Computed values

## gaseous IrCl2Br⁺, quartet, cation of: bromodichloroiridium
ωB97X-D3(BJ) results
remark: a ground state's spin is unsure
centre-to-ligand Ir–Cl distance: 2.146 Å
iridium–bromine distance: 2.236 Å
θ(Br–Ir–Cl): 105 °
θ(Cl–Ir–Cl): 149 °

## one Ne atom on free-standing graphene with a divacancy
transition-state theory on RPBE-D3(0) on r2SCAN+rVV10 geometries results
remark: not checked against measurements; rough, by a factor of ten or more; no tunnelling
log10 of the number of permeation-barrier crossings per pore per second from feed gas at 1 bar and 25 °C: -101.8
log10 of the number of permeation-barrier crossings per pore per second from feed gas at 1 bar and 400 °C: -41.8